DFT results

According to r²SCAN on r²SCAN+rVV10 geometries, a surface O atom (bonded to H and 2 Ti; 0.9 Å below the adsorbate-free surface's top heavy atom) beside reacted MeSO3H (split into CH3O3S (on Ti) and H (on O)) on (001)-oriented anatase TiO$_2$ after surface hydroxylation (4.7 × 10¹⁴ terminal OH groups/cm²) (coverage 0.78 × 10¹⁴ cm⁻²) (remark: the real surface's full reconstruction is left out; other products may be lower) has a ground-state Bader charge of O of -1.30 e and a Bader charge of O with the core hole (hole charge included) of -0.82 e.

According to r²SCAN on r²SCAN+rVV10 geometries, an O atom (bonded to Mo) of intact adsorbed MoO2Cl2 on pristine bixbyite-type In$_2$O$_3$(111) (coverage 0.56 × 10¹⁴ cm⁻²) (remark: at best metastable, as a reacted form is lower) has a ground-state Bader charge of O of -0.72 e.

At the DFT (r2SCAN) level, an Y-on-La substitution in hexagonal La$_2$O$_3$ (defect charge of 0) shows a mean Bader charge on 2 O atoms at 2.2 Å from the defect centre of -1.39 e, a mean Bader charge on 2 O atoms at 2.3 Å from the defect centre of -1.38 e, a mean Bader charge on 3 O atoms at 2.7 Å from the defect centre of -1.45 e, a mean Bader charge on 6 La atoms at 3.8 Å from the defect centre of 2.08 e, a Bader charge of one O atom 3.8 Å from the defect center of -1.36 e and a Bader charge of one La atom 3.9 Å from the defect center of 2.08 e.

At the DFT (r2SCAN) level, a Si-on-Y substitution neighboring a Zr-on-Y substitution in bixbyite Y$_2$O$_3$ (charge state 0, at the Y site coordinated by 6 O at 2.25–2.33 Å) shows a Bader charge of one O atom 3.5 Å from the defect center of -1.43 e, a Bader charge of one O atom 3.8 Å from the defect center of -1.44 e, a Bader charge of one Y atom 4.0 Å from the defect center of 2.21 e, a Bader charge of one Y atom 4.4 Å from the defect center of 2.15 e, a Bader charge of one O atom 4.4 Å from the defect center of -1.45 e and a Bader charge of one Y atom 4.5 Å from the defect center of 2.16 e.

According to r²SCAN on r²SCAN+rVV10 geometries, an O atom (in C9H24N3O3Zr; bonded to H and O) of the adsorbed product of the step O-Zr(NEtMe)3* + O3 → O-Zr(NEtMe)2(NMeCHMe-OOOH)* (earlier: Zr(NEtMe)4 binds at O-H and loses NEtMe as HNEtMe) on α-cristobalite SiO$_2$(101) slab with single (Q3) silanols at a coverage of 4.9 nm⁻² (coverage 0.61 × 10¹⁴ cm⁻²) (remark: the product may have lower forms) has a ground-state Bader charge of O of -0.62 e.

According to r²SCAN on r²SCAN+rVV10 geometries, an O atom (bonded to C, and to Al of the surface; O-C 1.24 Å, O-surface Al 1.95 Å) of intact adsorbed dicobalt hexacarbonyl tert-butylacetylene on bare, unpassivated (0001) surface of the α polymorph of Al$_2$O$_3$ (coverage 0.73 × 10¹⁴ cm⁻²) (remark: a bond of the surface opens; less sure, as electrons probably drifted into a level that the hole pulls down) has a Bader charge of O with the core hole (hole charge included) of -0.77 e and an adsorbate's uptake of Bader electrons in response to core ionisation (overstates the charge transfer) of 0.22.

According to DFT (r2SCAN), Ga on Zr's site next to Ga on Zr's site in monoclinic ZrO2 in P21/c (charge 0, atom: O with 1 O at 1.50 Å, 1 Ga at 1.91 Å and 1 Zr at 2.78 Å, 1.9 Å from the defect) has a ground-state Bader charge of O of -0.69 e and a Δq$_{Bader}$(O) relative to the pristine bulk of 0.61 e.

According to r²SCAN on r²SCAN+rVV10 geometries, an O atom (in Cl2OV; bonded to V) of the adsorbed product of the step Si-H* + VOCl3 → Si-VOCl2* + HCl on Si(100)-(2×1), with one H on each dimer atom (coverage 0.85 per nm²) (remark: the product may have lower forms; less sure, as electrons probably drifted into a level that the hole pulls down) has a Bader charge of O with the core hole (hole charge included) of -0.53 e and an adsorbate's uptake of Bader electrons in response to core ionisation (overstates the charge transfer) of 0.59.

According to DFT (r2SCAN), Ba on Hf's site next to Zr on Hf's site in monoclinic HfO2 in P21/c (charge -2) has a Bader charge of one O atom 4.3 Å from the defect center of -1.33 e and a Bader charge of one O atom 4.4 Å from the defect center of -1.33 e.

At the r²SCAN on r²SCAN+rVV10 geometries level, a surface O atom (bonded to H, and to Mo of the adsorbate; donating an H bond to O; 2.3 Å above the adsorbate-free surface's top heavy atom) beside reacted MoO2Cl2 (split into ClHMoO3 (with OH from the slab, with no bond to the surface) and Cl (on Zn)) on hydroxylated wurtzite ZnO(10-10) with 3.0 terminal OH, 3.0 bridging OH and 3.0 H$_2$O per nm² (coverage 0.75 × 10¹⁴ cm⁻²) (remark: other products may be lower; less sure, as electrons probably drifted into a level that the hole pulls down) shows a Bader charge of O with the core hole (hole charge included) of -0.74 e.

At the r²SCAN on r²SCAN+rVV10 geometries level, an O atom (bonded to 3 Ir of the surface) of the adsorbed product of the step RuO4 → RuO3* + O* on bare Ir(111) (coverage 0.98 per nm²) (remark: the product may have lower forms) shows a ground-state Bader charge of O of -0.77 e, a Bader charge of O with the core hole (hole charge included) of -0.61 e and an adsorbate's uptake of Bader electrons in response to core ionisation (overstates the charge transfer) of 0.87.

According to DFT (r2SCAN), an Al-on-Zr substitution neighboring an Y-on-Hf substitution in ordered Hf$_{0.5}$Zr$_{0.5}$O$_2$ in Pc (defect with net charge 0 in the polar orthorhombic polymorph, (001) planes occupied alternately by hafnium and zirconium) has a Bader charge on a single O atom at 3.2 Å from the defect centre, the lower of 2 distinct values there of -1.40 e, a q$_{Bader}$(O) for one atom 3.2 Å from the defect center (higher of 2 distinct values at this distance) of -1.28 e, a Bader charge of one O atom 3.4 Å from the defect center of -1.34 e, a Bader charge of one O atom 3.5 Å from the defect center of -1.45 e, a Bader charge of one O atom 3.6 Å from the defect center of -1.33 e and a Bader charge of one Hf atom 3.8 Å from the defect center of 2.65 e.

According to DFT (r2SCAN), O migration by the interstitial mechanism in CoSi2 in Fm-3m (at the highest saddle for diffusion in three dimensions, O next to 2 Si and 1 Co, host Co displaced off the lattice sites) has a Bader charge on O of -1.58 e and a Bader atomic volume of oxygen of 10.9 Å3.

At the DFT (r2SCAN) level, brittle cleavage on a (10-10) plane containing an interstitial oxygen layer in GaN in P6$_3$mc (wurtzite, 1.51 O atoms/nm² (1 per 4 primitive surface cells), charge-neutral supercell, cleaved across an interlayer spacing of 1.84 Å, both faces terminated by Ga and N, O at the relaxed surface after cleavage) shows a Bader charge on O of -0.74 e, a minimum O-N distance of 1.524 Å and a signed perpendicular distance Δz of O above the outermost atom of the host of 1.20 Å.

At the r²SCAN on r²SCAN+rVV10 geometries level, an O atom (bonded to C, and to Ge of the surface) of intact adsorbed acetone on bare Ge(100) in the p(2×2) buckled-dimer reconstruction (coverage 0.78 × 10¹⁴ cm⁻²) shows a ground-state Bader charge of O of -1.15 e, a Bader charge of O with the core hole (hole charge included) of -0.71 e and an adsorbate's uptake of Bader electrons in response to core ionisation (overstates the charge transfer) of 0.48.

At the DFT (r2SCAN) level, Be on Si's site next to interstitial O in 4H-SiC in P63mc (4H polytype, charge 0, on the Si site with 4 C at 1.89 to 1.90 Å, atom: O with 1 Be at 1.50 Å and 2 C at 1.58 Å, part of the defect) shows a ground-state Bader charge of O of -1.15 e.